Simulation summary

Pb<sub>3</sub>Y (Pm-3m, No. 221) / vdW-DF-cx (remark: without LO-TO splitting) / maximum zone-center phonon frequency (no LO-TO splitting): 125 1/cm